DFT results

| crystal | symmetry | system | theory | remark | overall reaction energy per atom removed [eV] |
|---|---|---|---|---|---|
| Y2O3 bulk phase | Ia-3 | etch reaction 1/2 Y2O3(s) + 3 HCl(g) + TMEDA(g) → YCl3(TMEDA)(g) + 1.5 H2O(g) (TMEDA = tetramethylethylenediamine) | ωB97M-V//r2SCAN+rVV10 | only r2SCAN+rVV10 has a lab check's verdict | -1.25 |